* ZrBiCuS4 (space group Imma, orthorhombic), at 1 GPa: PBEsol volume 21.3 Å³ per atom
* InGa2TeSe2 (space group P3m1), +3.6% biaxial strain in the (0001) plane: MACE-MPA-0+D3(BJ) (machine-learned potential) volume 29.4 Å³ per atom
* molybdenum monocarbide (MoC) (space group Cmcm, orthorhombic), at 8 GPa: HSE06 volume 10.5 Å³ per atom
* chalcopyrite zinc tin nitride: ωB97X volume 13.6 Å³ per atom